{"formula": "adsorbed Ti(CH3)2 on Si/Ti-terminated Ti5Si3(0001)", "xc": "rev-vdW-DF2", "remark": "the program warned about an electronic state", "nearest-neighbour Ti_ads–Si_surf distance [Å]": 2.54, "shortest Ti(adsorbate)–Ti(surface) bond length [Å]": 2.60, "nearest-neighbour C_ads–Ti_surf distance [Å]": 2.37, "largest Ti-C bond length inside the adsorbate [Å]": 2.21, "largest C-H bond length inside the adsorbate [Å]": 1.12}